DFT results

One N2 molecule in SiO2 (amorphous) was studied in transition-state theory on r2SCAN+rVV10 (remark: a learned potential made the glass; uncertain by an order of magnitude or more), where its median log10 gas permeability over 5 cells (mol·m⁻¹·s⁻¹·Pa⁻¹, dilute limit, 200 °C) equals -24.2, its median log10 gas permeability over 5 cells (mol·m⁻¹·s⁻¹·Pa⁻¹, dilute limit, 400 °C) equals -21.5 and its median log10 gas permeability over 5 cells (mol·m⁻¹·s⁻¹·Pa⁻¹, dilute limit, 900 °C) equals -18.6.